Computed values

At the r²SCAN on r²SCAN+rVV10 geometries level, a C atom (bonded to H, O and C, and to O of the surface) of intact adsorbed MeCHO on hydroxylated m-HfO<sub>2</sub>(-111) slab with 2.3 singly coordinated and 2.3 bridge-bonded OH groups per nm² of surface (surface coverage 0.76 nm⁻²) (remark: a bond of the surface opens) shows a C Bader charge (ground state) of 1.03 e, a final-state Bader charge of C, including the core-hole charge of -0.05 e and a Bader electrons gained by the adsorbate upon core-hole creation (overestimates the charge transfer) of 0.63. At the harmonic transition-state theory on optB88-vdW//rev-vdW-DF2 level, the reaction W(N(CH3)2)2* + H* → W(N(CH3)2)* + HN(CH3)2* on Si-terminated tetragonal WSi2(112) (remark: the same calculation in rev-vdW-DF2 missed its lab check on barriers; only an estimate, as no saddle converged) shows a log₁₀(k<sub>1</sub>/s⁻¹), forward step, per site with θ = 1 for each adsorbed reactant, T = 200 °C of -0.5, a log₁₀(k<sub>1</sub>/s⁻¹), forward step, per site with θ = 1 for each adsorbed reactant, T = 300 °C of 2.1, a log₁₀(k<sub>1</sub>/s⁻¹), forward step, per site with θ = 1 for each adsorbed reactant, T = 400 °C of 4.0 and a log10 of the backward rate constant in site⁻¹ s⁻¹ at 300 °C and unit coverages of 5.0. At the transition-state theory on r²SCAN+rVV10 level, the reaction MoO2Cl2 → MoO2Cl* + Cl* at a full inhibitor layer of trichloro(propyl)silane (bound by Si(nPr)Cl3 → SiC3H7* + 3 Cl*; 2.0 per nm²), less one molecule per cell, on pristine Mo(110) (supercell area 1.54 nm², p<sub>gas</sub> = 10 Pa) (remark: not checked against measurements; an unconfirmed saddle; the inhibitors move aside, over an unknown barrier; the reference layer relaxed to a lower form; with estimated vibrations) shows an Arrhenius activation energy referenced to the adsorbed state at 400 °C of 0.24 eV, a log10 A (s⁻¹), reaction from the adsorbed state, 400 °C of 13.2, a log10 of the rate constant from the adsorbed state in s⁻¹ at 400 °C of 11.4, a log10 of the back-reaction rate constant in s⁻¹ at 400 °C of 9.9 and a log10 of the forward rate per site in s⁻¹ at 400 °C, ignoring the reverse reaction of 4.2. At the HSE06 on r²SCAN geometries level, a Zn atom (neighbours O at 1.95, 1.97, 1.99 and 2.05 Å; nearest metal Zn at 3.03 Å; 4.53 Å from the defect) at an O vacancy (charge +1; the missing O was bonded to 2 Ga and 2 Zn; nearest metals Ga at 1.8 Å, Zn at 1.9 Å, Ga at 2.4 Å, Zn at 2.4 Å and Ga at 3.5 Å) in amorphous 1:3:6 indium-gallium-zinc oxide (remark: not checked against measurements; a learned potential made the glass; the isotropic part lacks core polarization; this form is never the stable one in HSE06) shows an isotropic HFCC of ⁶⁷Zn of 6.9 MHz, a principal ⁶⁷Zn HFCC (smallest in magnitude) of 6.3 MHz, an intermediate-magnitude ⁶⁷Zn A-tensor principal component of 6.6 MHz and a largest-magnitude principal component of the zinc-67 hyperfine interaction of 7.7 MHz. According to RPBE//r²SCAN+rVV10, the reaction AsH3(g) → AsH2* + H* (dissociative adsorption; AsH2 goes to the Ga atom and H to the As atom) at a threefold atom at the trench's edge and the dimer atom that it bears (bare Ga and bare As) on clean GaAs(001)-β2(2×4) (2.55 nm² cell) (remark: r2SCAN+rVV10 missed its lab check on barriers) has a forward reaction barrier from the adsorbed state of 0.96 eV, a TS energy vs. separated reactants of 0.92 eV and a reverse reaction barrier of 1.21 eV. According to r²SCAN-D4//PBE0-D3(BJ), the gas-phase reaction Al(C2H5)2(dmap) → Al(CH3N(CH3)CHCH(CH3)O)(C2H5) + C2H6 (dmap: 1-dimethylamino-2-propoxide) (remark: the same calculation in ωB97M-V missed its lab check on main-group barriers) has an activation enthalpy ΔH‡ at 298 K, one step of 233.0 kJ mol⁻¹. According to harmonic transition-state theory on RPBE//rev-vdW-DF2, Cl atom transfer from adsorbed SiBrCl<sub>2</sub> to the Si-terminated TaSi<sub>2</sub>(10-12) surface, leaving SiBrCl* has a log10 k<sub>fwd</sub> (s⁻¹) at 200 °C of 12.2, a log10 k<sub>fwd</sub> (s⁻¹) at 300 °C of 12.3, a log10 k<sub>fwd</sub> (s⁻¹) at 400 °C of 12.3 and a log10 of the backward rate constant in site⁻¹ s⁻¹ at 300 °C and unit coverages of 10.6. According to PBEsol ΔSCF on r²SCAN+rVV10 geometries, a surface In atom (bonded to 4 O, and to N of the adsorbate; 1.1 Å below the adsorbate-free surface's top heavy atom) beside intact adsorbed Sn(NMe2)4 on clean amorphous InGaZnO<sub>4</sub> (surface coverage 0.86 nm⁻²) (remark: its lab check passed, but had no case like this; one small patch, and a learned potential made the glass) has an In 3d5/2 chemical shift referenced to the substrate's own In 3d5/2 line of -0.21 eV.